DFT results

Q: What does r²SCAN molecular dynamics give for the recoil ejection of H2O from the surface of hydroxylated monoclinic HfO2(-111), with 2.3 terminal OH and 2.3 bridging OH per nm², then modified (added HF: 6.1 per nm²) (kick along the outward normal to the group H2O as a whole, which has no covalent bonds to the surface and whose O is outermost, 1.31 nm² cell at 0 K, one trajectory after a recoil of 0.8847 eV) (remark: may be off, as the trajectory didn't conserve energy well)?
A: The peak restoring force F_max on H2O is 0.50 eV/Å, the vertical displacement of H2O at maximum force is 0.69 Å, the outgoing polar angle θ_out of H2O at the point of escape is 28 deg, the lateral center-of-mass kinetic energy of H2O upon detachment from the surface is 0.06 eV, the rotational and vibrational kinetic energy of H2O on leaving the surface is 0.02 eV and the E_kin of the slab at the instant the ejected H2O clears the surface is 0.05 eV.